Formula  Symmetry  Case  Functional  Result  experimental value
In6GaAs2Sb5  Cm  -  r2SCAN  lattice parameter a 7.816 angstrom; unit cell dimension b 4.513 angstrom; cell parameter along the c axis 25.91 angstrom  -
YIn3Te4  R-3m  -  r2SCAN  lattice parameter a 4.399 angstrom; cell parameter along the c axis 46.50 angstrom  -
TiCu2Al  P2/m, no. 10  -  r2SCAN  lattice parameter a 4.688 angstrom; unit cell dimension b 2.607 angstrom; cell parameter along the c axis 4.944 angstrom  -
Hf3Ge2  P4/mbm, no. 127  Au substitutional on Hf (6-fold site), 1 of 18 replaced  r2SCAN  lattice parameter a 7.114 angstrom; cell parameter along the c axis 3.705 angstrom; average bond length at the dopant site (6 nearest neighbors) 2.813 angstrom; per-atom volume change ΔV/V0 -0.017 %  -
CsCu4S3  P4/mmm  -  r2SCAN  lattice parameter a 3.943 angstrom; cell parameter along the c axis 9.709 angstrom  a = 3.975, c = 9.689 Å
La5Ag2Sb  I4/mcm, no. 140  -  r2SCAN  lattice parameter a 8.601 angstrom; cell parameter along the c axis 13.48 angstrom  -
SnP  R-3m, no. 166  -  r2SCAN+D3(BJ)  lattice parameter a 3.920 angstrom; cell parameter along the c axis 24.12 angstrom; calculated density 4.647 g/cm3; average nearest-neighbour interatomic distance 2.531 angstrom; mean nearest-neighbour (NN) distance of tin for a coordination number of 4 2.609 angstrom  SnP (hexagonal): density 4.98 g/cm³ (298 K)
2H-TaSe2  P63/mmc, no. 194  As substitutional on Ta, 1 of 8 replaced  rVV10  lattice parameter a 3.529 angstrom; cell parameter along the c axis 13.06 angstrom; average bond length at the dopant site (6 nearest neighbors) 2.729 angstrom; per-atom volume change ΔV/V0 1.667 %  -
PdAu8Zn6  R-3, no. 148  -  r2SCAN  lattice parameter a 7.466 angstrom; cell parameter along the c axis 15.95 angstrom; calculated density 13.42 g/cm3; average nearest-neighbour interatomic distance 2.608 angstrom; shortest interatomic distance 2.601 angstrom  -
Hf2Ge  I4/mcm  In substituting for Hf, 1 in 16  r2SCAN  lattice parameter a 6.622 angstrom; cell parameter along the c axis 5.287 angstrom; average bond length at the dopant site (15 nearest neighbors) 3.243 angstrom; per-atom volume change ΔV/V0 0.615 %  -
PdAuNiSn2  P3m1, no. 156  -  r2SCAN  lattice parameter a 4.396 angstrom; cell parameter along the c axis 5.499 angstrom; calculated density 10.82 g/cm3; average nearest-neighbour interatomic distance 2.656 angstrom; shortest interatomic distance 2.613 angstrom  -
ZnSn2  I4/mcm, no. 140  -  r2SCAN  lattice parameter a 7.379 angstrom; cell parameter along the c axis 5.105 angstrom  -
Ag2Ga2S3Te  C2  P substituting for S (site 1 of 2), 1 in 12  r2SCAN  lattice parameter a 12.29 angstrom; unit cell dimension b 5.735 angstrom; cell parameter along the c axis 6.004 angstrom; average bond length at the dopant site (4 nearest neighbors) 2.371 angstrom; per-atom volume change ΔV/V0 -0.053 %  -
Hg3Zn5S5Se3  P3m1, no. 156  -  r2SCAN  lattice parameter a 3.989 angstrom; cell parameter along the c axis 26.69 angstrom  -
Ti6InSb2  P-62m, no. 189  -  r2SCAN  lattice parameter a 7.273 angstrom; cell parameter along the c axis 3.735 angstrom  -
Ba2HfSe4  P21/m  -  r2SCAN  lattice parameter a 7.460 angstrom; unit cell dimension b 7.298 angstrom; cell parameter along the c axis 9.194 angstrom  -
Zr8N2O3  C2/m, no. 12  -  r2SCAN  lattice parameter a 10.51 angstrom; unit cell dimension b 6.489 angstrom; cell parameter along the c axis 5.665 angstrom; calculated density 6.929 g/cm3; average nearest-neighbour interatomic distance 2.245 angstrom; ∠(a, c) of the conventional cell 90.32 degrees  -
ordered GeSe0.25Te0.75  Pm, no. 6  Sb substitutional on Se, 1 of 4 replaced  r2SCAN  lattice parameter a 4.408 angstrom; unit cell dimension b 8.196 angstrom; cell parameter along the c axis 6.033 angstrom; average bond length at the dopant site (3 nearest neighbors) 2.754 angstrom; per-atom volume change ΔV/V0 0.367 %  -
β-NiAl  -  Mo substitutional on Ni, 1 of 16 replaced  r2SCAN  lattice parameter a 2.884 angstrom; average bond length at the dopant site (8 nearest neighbors) 2.557 angstrom; per-atom volume change ΔV/V0 2.213 %  -
Ti2AlN  P63/mmc, no. 194  Pt substitutional on Al, dopant: Pt, 25%  r2SCAN  lattice parameter a 2.975 angstrom; cell parameter along the c axis 13.53 angstrom; average bond length at the dopant site (12 nearest neighbors) 2.863 angstrom; per-atom volume change ΔV/V0 -0.820 %  -
Pb5Zn5Se8Te2  P1  S substituting for Se (site 8 of 8), 1 in 16  r2SCAN  lattice parameter a 4.115 angstrom; unit cell dimension b 10.21 angstrom; cell parameter along the c axis 15.38 angstrom; average bond length at the dopant site (2 nearest neighbors) 2.311 angstrom; per-atom volume change ΔV/V0 -0.497 %  -
Rb2PtH6  Fm-3m, no. 225  Sr substitutional on Rb, 1 of 16 replaced  r2SCAN  lattice parameter a 8.420 angstrom; average bond length at the dopant site (12 nearest neighbors) 2.796 angstrom; per-atom volume change ΔV/V0 -2.655 %  -
Hf2WSi2  P4/mbm, no. 127  -  r2SCAN  lattice parameter a 6.643 angstrom; cell parameter along the c axis 3.741 angstrom; calculated density 12.01 g/cm3; average nearest-neighbour interatomic distance 2.538 angstrom; shortest interatomic distance 2.403 angstrom  -
Mo3B2  P4/mbm  Si substituting for Mo (6-fold site), 1 in 18  r2SCAN  lattice parameter a 5.985 angstrom; cell parameter along the c axis 3.152 angstrom; average bond length at the dopant site (6 nearest neighbors) 2.364 angstrom; per-atom volume change ΔV/V0 -0.624 %  -